First-principles data

When AsCl3 adsorbed on α-cristobalite SiO2(101) with 4.9 single silanols per nm² (coverage 0.61 per nm², intact) is calculated with r2SCAN+rVV10, the slab deformation energy is 0.15 eV, the adsorbate deformation energy is 0.04 eV, the interaction energy of the deformed adsorbate and surface is -0.75 eV, the nonlocal correlation contribution to the adsorption energy (dispersion) is -0.26 eV, the change in zero-point vibrational energy on adsorption is 0.02 eV and the ω_max of the adsorbate (harmonic) is 397 cm-1.

When CH2 adsorbed on bare monoclinic HfO2(-111) (coverage 0.76 per nm², intact) is calculated with r2SCAN+rVV10 (remark: a bond of the surface opens), the slab deformation energy is 0.95 eV, the adsorbate deformation energy is 0.31 eV, the interaction energy of the deformed adsorbate and surface is -4.27 eV, the nonlocal correlation contribution to the adsorption energy (dispersion) is -0.13 eV, the change in zero-point vibrational energy on adsorption is 0.26 eV and the ω_max of the adsorbate (harmonic) is 3062 cm-1.

We ran r2SCAN+rVV10 on SiF2 adsorbed on bare α-Al2O3(0001) (coverage 0.73 per nm², intact) (remark: partly dissociated, with a bond stretched by over 18%; at best metastable, as a reacted form is lower in r2SCAN+rVV10) and found that its slab deformation energy is 1.24 eV, its adsorbate deformation energy is 0.86 eV, its interaction energy of the deformed adsorbate and surface is -4.20 eV, its nonlocal correlation contribution to the adsorption energy (dispersion) is -0.24 eV, its change in zero-point vibrational energy on adsorption is 0.06 eV and its ω_max of the adsorbate (harmonic) is 823 cm-1.

We ran r2SCAN+rVV10 on NH3 on clean Si(100)-p(2×2) with buckled dimers (coverage 0.85 × 10¹⁴ cm⁻², molecular state) and found that its slab deformation energy is 0.20 eV, its adsorbate deformation energy is 0.01 eV, its interaction energy of the deformed adsorbate and surface is -1.85 eV, its nonlocal correlation contribution to the adsorption energy (dispersion) is -0.12 eV, its change in zero-point vibrational energy on adsorption is 0.13 eV and its ω_max of the adsorbate (harmonic) is 3493 cm-1.